{"compound": "SmPtGe", "space_group": "I41md", "method": "DFT (PBEsol)", "shear modulus of elasticity [GPa]": 33, "tensile modulus [GPa]": 92}
{"compound": "Rb4SrGd2ThO8", "space_group": "C2/m", "method": "r²SCAN+rVV10", "shear modulus of elasticity [GPa]": 44, "tensile modulus [GPa]": 111}
{"compound": "TiNiH3", "space_group": "Cmcm", "method": "r2SCAN meta-GGA", "shear modulus of elasticity [GPa]": 71, "tensile modulus [GPa]": 186}
{"compound": "InCd2LiS4", "space_group": "P2/m, no. 10", "method": "r2SCAN meta-GGA", "shear modulus of elasticity [GPa]": 14, "tensile modulus [GPa]": 37}